Calculated properties

[r²SCAN] AcTaO4 (space group I4_1/a), temperature: 600: lattice thermal conductivity in its best direction at 600 K by the Boltzmann equation in r2SCAN = 1.81 W/(m K), mean lattice thermal conductivity with one isotope of each element at 600 K by the Boltzmann equation in r2SCAN = 1.76 W/(m K), share of the heat-carrying phonons' scattering that is by four-phonon collisions at 600 K by the Boltzmann equation in r2SCAN = 7.0 %, free path beyond which half of the heat is carried at 600 K by the Boltzmann equation in r2SCAN = 5.3 nm, lattice thermal conductivity along a at 600 K by the Boltzmann equation in r2SCAN = 1.81 W/(m K), lattice thermal conductivity along b at 600 K by the Boltzmann equation in r2SCAN = 1.81 W/(m K)
[r²SCAN] rock salt SrO (space group Fm-3m): lattice thermal conductivity in its best direction at 600 K by the Boltzmann equation in r2SCAN = 5.91 W/(m K)